Simulation summary

1. Ir2Co in C2/m, no. 12: r2SCAN net magnetic moment μ 0.82 Bohr magnetons per atom